* N impurity at the Σ27 (115)/[1$\bar{1}$0] symmetric tilt grain boundary in fcc Cu, interstitial, 3.01 solute atoms per nm²: r2SCAN + Landauer transport (remark: this method missed its lab check on pure metals' clean boundaries; may depend on the cell's size; may not be converged) excess specific resistance relative to the clean boundary 0.259 fΩ m², resistance-area product 0.381 fΩ m², mean reflection coefficient for electrons 30.1 %, Landauer conductance divided by cross-sectional area 0.7896 ×10¹⁵ S/m²
* Mg at the Σ3 (111)[1$\bar{1}$0] symmetric tilt grain boundary in bcc W, substituting for W, 1.44 solute atoms per nm²: PBEsol + Landauer transport (remark: the same calculation in r2SCAN missed its lab check on pure metals' clean boundaries; may not be converged) excess specific resistance relative to the clean boundary -0.070 fΩ m², resistance-area product 1.34 fΩ m², mean reflection coefficient for electrons 55.5 %, Landauer conductance divided by cross-sectional area 0.4136 ×10¹⁵ S/m²
* Ag at the Σ11 (113) symmetric tilt boundary about [1$\bar{1}$0] in fcc Rh, substituting for Rh, 1.19 solute atoms per nm²: r2SCAN + Landauer transport (remark: this method missed its lab check on pure metals' clean boundaries; may not be converged) excess specific resistance relative to the clean boundary 0.047 fΩ m², resistance-area product 0.242 fΩ m², mean reflection coefficient for electrons 36.3 %, Landauer conductance divided by cross-sectional area 1.504 ×10¹⁵ S/m²
* substitutional Cu on the Al site at the Σ5(210)[001] symmetric tilt grain boundary of CsCl-type NiAl, 2.73 solute atoms per nm²: LAK + Landauer transport (remark: the same calculation in r2SCAN missed its lab check on pure metals' clean boundaries; may not be converged) excess specific resistance relative to the clean boundary 0.101 fΩ m², resistance-area product 0.952 fΩ m², mean reflection coefficient for electrons 49.1 %, Landauer conductance divided by cross-sectional area 0.5157 ×10¹⁵ S/m²